Computed values

crystal & symmetry & case & functional & remark & electrical resistivity at 300 K [μΩ-cm] & experimental value \\
\hline
fcc Ir & Fm-3m & +6.75% shear strain between [001] and [110] & DFT-r2SCAN & - & 5.7 & unstrained Ir (fcc, Fm-3m): resistivity 4.7 μΩ cm \\
Ir$_2$B & Fm$\bar{3}$m, no. 225 & - & DFT-PBEsol & doubtful & 15.4 & - \\
anti-NiAs-type NbN & - & +2% (0001) biaxial strain & DFT-PBEsol & - & 15.6 & unstrained NbN (δ, cubic, B1 (rock-salt), Fm-3m): resistivity 60 μΩ cm \\
perovskite-type YRh$_3$B & - & - & DFT-PBEsol & - & 20.7 & - \\
epsilon-HfH2 & I4/mmm & +1.6% biaxial strain in the (001) plane & DFT-r2SCAN & - & 11.6 & - \\
TaTi$_2$C$_2$N & P$\bar{3}$m1, no. 164 & - & DFT-PBEsol & - & 15.3 & - \\
MoGeSi & I4mm, no. 107 & - & DFT-PBEsol & - & 17.7 & - \\
TiMoGe2 & P4mm & - & DFT-r2SCAN & - & 17.7 & - \\
L12 Ni$_3$Ge & Pm$\bar{3}$m, no. 221 & at a pressure of 8 GPa & DFT-r2SCAN & doubtful & 34.0 & - \\
TiCuAl & I4mm, no. 107 & - & DFT-PBEsol & - & 23.0 & - \\
L1₁-ordered PtCu & - & +1% (0001) biaxial strain & DFT-PBEsol & - & 3.4 & - \\
omega-Ti & - & -0.5% (0001) biaxial strain & DFT-r2SCAN & - & 54.2 & unstrained Ti (hexagonal): resistivity 42 μΩ cm (ideal (bulk) value) \\
B2 IrAl & Pm$\bar{3}$m, no. 221 & - & DFT-r2SCAN & - & 3.3 & - \\
Nb$_2$AlC & P6$_3$/mmc, no. 194 & cell parameters taken from V$_2$AlC & DFT-PBEsol & - & 7.9 & unstrained Nb2AlC (211 MAX phase, P63/mmc): resistivity 39 μΩ cm (300 K) \\
ZrTiN2 & P-6m2 & - & DFT-PBEsol & - & 15.8 & - \\
L12 LaPd3 & Pm-3m & - & DFT-r2SCAN & - & 7.5 & - \\